Computed values

[PBEsol] rhombohedral Cs2O8PbSSe in R3m, no. 160: mean clamped-ion dielectric constant = 3.250, zero-frequency electronic refractive index (directional average) = 1.803, refractive index difference ne − no = -0.082
[PBEsol] InGa2Al2As5 in I-4m2, -3% uniaxial strain along [110]: lowest ω_opt(Γ) (< 0 if imaginary) = 47.28 cm^-1
[HSE06] thortveitite-type Sc2Ge2O7 in C2/m: calculated band-gap energy = 6.4 eV
[HISS] tetragonal ordered MgS0.8Te0.2 in I-4m2, no. 119: atomic volume = 24 Å^3/atom